{"compound": "a-InGaZnO4 model prepared by cooling at 270 K/ps", "system": "Zn atom (bonded to 4 O; 3.01 Å from the defect) at an O vacancy holding one H (charge -1; as H on metal; the missing O was bonded to 2 In, 1 Ga and 1 Zn; nearest metals In at 1.9 Å, Ga at 1.9 Å, Zn at 2.0 Å, In at 2.7 Å and Ga at 3.6 Å)", "method": "r2SCAN", "remark": "not checked against measurements; a learned potential made the glass; it may ionize in a larger cell; metals trap two of the electrons, and in HSE06 such forms are almost never as stable as charge +1; without the cell's charged background, about 0.2 eV higher per unit of positive charge; with the core hole its sign may differ", "initial-state Zn 1s binding energy relative to the average for zinc in the defect-free film [eV]": 0.05, "initial-state Zn 1s core-level binding energy shift relative to the same atom in the defect-free structure [eV]": 0.01}